DFT results

When the reaction RuO3(OH)* + H2 → (RuO3(OH)·H2)* (with its H-H bond parted) on amorphous HfO2 with 6.7 OH per nm², carrying the product of O-H* + RuO4 → O-RuO3(OH)* (1.19 nm² cell, gas at 10 Pa) is calculated with transition-state theory on optB88-vdW//r2SCAN+rVV10 (remark: not checked against measurements; one patch of a glass that a learned potential made), the log10 of the site-normalised net rate (s⁻¹) at 150 °C, parallel reactions not considered is 1.3, the log10 of the site-normalised net rate (s⁻¹) at 250 °C, parallel reactions not considered is 1.6, the log10 of the site-normalised net rate (s⁻¹) at 350 °C, parallel reactions not considered is 1.9 and the log10 of the site-normalised net rate (s⁻¹) at 450 °C, parallel reactions not considered is 2.0.
We ran B2GP-PLYP-D3(BJ)//ωB97X-D3(BJ) on the gas-phase dissociative ionization e⁻ + Ni(CO)(PMe3) → Ni(CO)⁺ + PMe3 + 2 e⁻ (remark: not checked against measurements; the double hybrid and the other functionals disagree) and found that its 0 K thermochemical threshold energy is 10.86 eV.
We ran rev-vdW-DF2 on ring opening of adsorbed cyclo[CCCHCHCH] to CCHCHCHC* on Ru(10-11) (remark: this method missed its lab check; no saddle, as the path falls straight to the products) and found that its E_max(proposed path) − E(adsorbed reactant) is 0.70 eV.
We ran rev-vdW-DF2 on the reaction Al(CH3CH(CH2)CH3)(N(CH3)2)* → Al(N(CH3)2)* + CH3CH(CH2)CH3* on Al-terminated Al3Ti(110) (remark: this method missed its lab check; the top lies below the separated reactants or products) and found that its energy barrier for the surface reaction from the adsorbed initial state is 0.87 eV.